Within r2SCAN, a (110)-oriented ordered inverse spinel magnesium indate surface (P4122, tetragonal) is found to have a surface energy γ of 1.14 J/m2.

Ga4O5F2 (C2/m, monoclinic) was studied in rev-vdW-DF2, where its formation enthalpy equals -2.10 eV/atom.

Co11Fe (P-62m, hexagonal) was studied in r2SCAN, where its D_calc equals 9.08 g cm⁻³, its decomposition energy ΔE_d (compound minus competing phases) equals 74 meV per atom, its E_coh per atom equals 4.68 eV/atom and its total density of states (TDOS) at E_F equals 0.77 per eV per atom.

Within r2SCAN, FeNi2Zn (I4/mmm) is found to have a G of 79 GPa and a Young's modulus E of 208 GPa.

Within r2SCAN, AlLiP2S6 (C2, monoclinic) is found to have an electronic contribution to the dielectric constant from r2SCAN of 5.41.

NH4Rb4Mn2Cl9 (I-4m2, tetragonal) was studied in r2SCAN+rVV10, where its D_calc equals 2.76 g cm⁻³, its decomposition energy ΔE_d (compound minus competing phases) equals 28 meV per atom and its E_coh per atom equals 3.43 eV/atom.

Within r2SCAN, RuSbAs (Pmn21, orthorhombic) is found to have a G of 100 GPa and a Young's modulus E of 243 GPa.

Within r2SCAN+rVV10, GaCd2AgSe2S2 (Cm, monoclinic) is found to have a D_calc of 5.26 g cm⁻³, a decomposition energy ΔE_d (compound minus competing phases) of 84 meV per atom and an E_coh per atom of 3.14 eV/atom.

Within r2SCAN+rVV10, MgIn4Te4 (R-3m) is found to have a volume per atom of 30.5 Å³/atom.

The (100) surface of rock-salt HfN (Fm-3m) was studied in r2SCAN, where its E_ad (intact H2, r2SCAN) equals -0.14 eV.

Within r2SCAN, a (010)-oriented NiLa2C surface (Cmcm, orthorhombic) (remark: on the LaC side of (010), C next to C and La, H to C) is found to have an E_FS(CH4 dissociation, adjacent fragments, r²SCAN) of -2.38 eV.

Within r2SCAN+rVV10, a (210)-oriented HfTe4 surface (P4/mcc, tetragonal) is found to have a surface energy γ of 0.39 J/m2.

a (100)-oriented Zr3GdN4 surface (Pm-3m, cubic) was studied in r2SCAN, where its surface energy γ equals 1.29 J/m2.

V7GaAg7GdF48 (Cm, monoclinic) was studied in r2SCAN, where its D_calc equals 3.93 g cm⁻³, its decomposition energy ΔE_d (compound minus competing phases) equals 26 meV per atom and its E_coh per atom equals 4.26 eV/atom.

Within r2SCAN+rVV10, MoGa6Al7Sb6As7Cl (R3) is found to have a magnetic moment of 0.00 Bohr magnetons per atom.

SrCa3Se4 (R-3m) was studied in HSE06, where its theoretical band-gap energy equals 2.95 eV.